orthorhombic Hf$_{0.5}$Zr$_{0.5}$O$_{2}$(100)/amorphous SiO$_{2}$ stack, O vacancy with added 2 F (charge +1; spin moment 1 μB; at the interface; nearest its centre are F at 1.0 Å, Hf at 1.5 Å and F at 1.6 Å) in a stack by PBEsol on HSE06 geometries (remark: atoms' shifts narrowly missed their lab check; one small model of the interface; the alloy is an ordered stand-in) → initial-state O 1s binding-energy shift caused by the defect (one atom 3.5 Å from the defect's centre) -0.12 eV, initial-state O 1s binding-energy shift caused by the defect (one atom 3.6 Å from the defect's centre) 0.19 eV, initial-state O 1s binding-energy shift caused by the defect (one atom 3.8 Å from the defect's centre) 0.40 eV, initial-state O 1s binding-energy shift caused by the defect (one atom 3.9 Å from the defect's centre, the lower in value of 2 sorts there) -0.02 eV, initial-state O 1s binding-energy shift caused by the defect (one atom 3.9 Å from the defect's centre, the higher in value of 2 sorts there) 0.27 eV, initial-state O 1s binding-energy shift caused by the defect (one atom 4.2 Å from the defect's centre) 0.10 eV
SiO2 on Si(001) under 1.5% biaxial compression, O vacancy (charge 0; 2.7 Å into the amorphous SiO2 from the interface; nearest its centre are Si at 1.2 Å, Si at 1.5 Å and O at 2.2 Å) in a stack by PBEsol on HSE06 geometries (remark: atoms' shifts narrowly missed their lab check; one small model of the interface) → initial-state O 1s binding-energy shift caused by the defect (one atom 2.5 Å from the defect's centre, the higher in value of 2 sorts there) 0.01 eV, initial-state O 1s binding-energy shift caused by the defect (one atom 2.7 Å from the defect's centre) -0.06 eV, initial-state O 1s binding-energy shift caused by the defect (one atom 3.1 Å from the defect's centre) 0.08 eV, initial-state Si 2p binding-energy shift caused by the defect (one atom 3.5 Å from the defect's centre) 0.12 eV, initial-state Si 2p binding-energy shift caused by the defect (one atom 3.6 Å from the defect's centre) 0.05 eV, initial-state O 1s binding-energy shift caused by the defect (one atom 3.7 Å from the defect's centre, the lower in value of 2 sorts there) -0.05 eV
amorphous Al$_{2}$O$_{3}$ on the (-201) surface of β-Ga$_{2}$O$_{3}$, O vacancy with added H (charge +3; 1.6 Å into the amorphous Al2O3 from the interface; nearest its centre are H at 0.0 Å, O at 1.0 Å and O at 1.7 Å) in a stack by PBEsol on HSE06 geometries (remark: atoms' shifts narrowly missed their lab check; one small model of the interface; the glass has partly ordered; includes a wider rearrangement of the stack; atoms move off their sites; the passivant doesn't stay bonded at the defect) → initial-state O 1s binding-energy shift caused by the defect (one atom 3.4 Å from the defect's centre, the 3rd highest in value of 3 sorts there) 0.16 eV, initial-state O 1s binding-energy shift caused by the defect (one atom 3.4 Å from the defect's centre, the 2nd highest in value of 3 sorts there) 0.51 eV, initial-state O 1s binding-energy shift caused by the defect (one atom 3.4 Å from the defect's centre, the highest in value of 3 sorts there) 0.71 eV, initial-state Al 2p binding-energy shift caused by the defect (one atom 3.4 Å from the defect's centre) 0.57 eV
Si$_{4}$O$_{5}$N$_{2}$/Si(001), Si dangling bond (backed by two N and one O) with B in place of the Si (charge 0; 4.0 Å into the amorphous Si4O5N2 from the interface; nearest its centre are B at 0.0 Å, O at 1.4 Å and N at 1.5 Å) in a stack by PBEsol on HSE06 geometries (remark: atoms' shifts narrowly missed their lab check; one small model of the interface) → initial-state O 1s binding-energy shift caused by the defect (one atom 3.8 Å from the defect's centre) 0.04 eV, initial-state O 1s binding-energy shift caused by the defect (one atom 3.9 Å from the defect's centre) 0.02 eV, initial-state O 1s binding-energy shift caused by the defect (one atom 4.0 Å from the defect's centre) 0.01 eV
SiO$_{2}$/GaN system (polar GaN orientations), N dangling bond (backed by three Ga) (charge 0; spin moment 1 μB; 1.1 Å into the GaN from the interface at the N face (000-1) of GaN; nearest its centre are N at 0.0 Å, Ga at 1.9 Å and Ga at 1.9 Å) in a stack by PBEsol on HSE06 geometries (remark: atoms' shifts narrowly missed their lab check; one small model of the interface) → initial-state O 1s binding-energy shift caused by the defect (one atom 3.0 Å from the defect's centre) -0.01 eV, initial-state N 1s binding-energy shift caused by the defect (one atom 3.1 Å from the defect's centre) -0.02 eV, initial-state N 1s binding-energy shift caused by the defect (mean over 5 atoms 3.2 Å from the defect's centre) -0.02 eV, initial-state O 1s binding-energy shift caused by the defect (one atom 3.2 Å from the defect's centre) -0.09 eV
amorphous InGaZn$_{4}$O$_{7}$ with an amorphous Al$_{2}$O$_{3}$ overlayer, O vacancy (charge +2; 1.4 Å into the amorphous InGaZn4O7 from the interface; nearest its centre are O at 2.1 Å, In at 2.3 Å and In at 2.4 Å) in a stack by PBEsol on HSE06 geometries (remark: atoms' shifts narrowly missed their lab check; one small model of the interface) → initial-state O 1s binding-energy shift caused by the defect (one atom 2.8 Å from the defect's centre) 0.71 eV, initial-state O 1s binding-energy shift caused by the defect (one atom 3.0 Å from the defect's centre) 0.67 eV, initial-state O 1s binding-energy shift caused by the defect (one atom 3.2 Å from the defect's centre, the lower in value of 2 sorts there) 0.44 eV, initial-state O 1s binding-energy shift caused by the defect (one atom 3.2 Å from the defect's centre, the higher in value of 2 sorts there) 0.65 eV, initial-state Al 2p binding-energy shift caused by the defect (one atom 3.3 Å from the defect's centre) 0.51 eV, initial-state O 1s binding-energy shift caused by the defect (mean over 2 atoms 3.4 Å from the defect's centre, the lower in value of 2 sorts there) 0.45 eV
amorphous InGa$_{3}$Zn$_{2}$O$_{8}$ with an amorphous Al$_{2}$O$_{3}$ overlayer, O vacancy (charge +2; 0.2 Å into the amorphous InGa3Zn2O8 from the interface; nearest its centre are O at 1.9 Å, O at 2.2 Å and Al at 2.2 Å) in a stack by PBEsol on HSE06 geometries (remark: atoms' shifts narrowly missed their lab check; one small model of the interface; includes a wider rearrangement of the stack) → initial-state O 1s binding-energy shift caused by the defect (one atom 3.2 Å from the defect's centre, the higher in value of 2 sorts there) 0.66 eV, initial-state O 1s binding-energy shift caused by the defect (one atom 3.3 Å from the defect's centre, the lower in value of 2 sorts there) 0.25 eV, initial-state O 1s binding-energy shift caused by the defect (one atom 3.3 Å from the defect's centre, the higher in value of 2 sorts there) 0.79 eV, initial-state Ga 2p binding-energy shift caused by the defect (one atom 3.3 Å from the defect's centre) 0.10 eV, initial-state Zn 2p binding-energy shift caused by the defect (one atom 3.6 Å from the defect's centre) 0.52 eV
SiO$_{2}$ on strained Si$_{0.75}$Ge$_{0.25}$(110) lattice-matched in plane to Si, Si dangling bond (backed by three Si, a centre of the Pb family) with added F (charge 0; 0.1 Å into the Si0.75Ge0.25 from the interface; nearest its centre are F at 0.8 Å, Si at 0.8 Å and Si at 2.6 Å) in a stack by PBEsol on HSE06 geometries (remark: atoms' shifts narrowly missed their lab check; one small model of the interface) → initial-state O 1s binding-energy shift caused by the defect (one atom 3.3 Å from the defect's centre, the lower in value of 2 sorts there) -0.11 eV, initial-state O 1s binding-energy shift caused by the defect (one atom 3.3 Å from the defect's centre, the higher in value of 2 sorts there) 0.00 eV, initial-state O 1s binding-energy shift caused by the defect (one atom 3.5 Å from the defect's centre, the lower in value of 2 sorts there) -0.09 eV, initial-state O 1s binding-energy shift caused by the defect (one atom 3.5 Å from the defect's centre, the higher in value of 2 sorts there) 0.01 eV, initial-state Si 2p binding-energy shift caused by the defect (mean over 3 atoms 3.7 Å from the defect's centre) -0.04 eV, initial-state O 1s binding-energy shift caused by the defect (one atom 4.0 Å from the defect's centre) -0.01 eV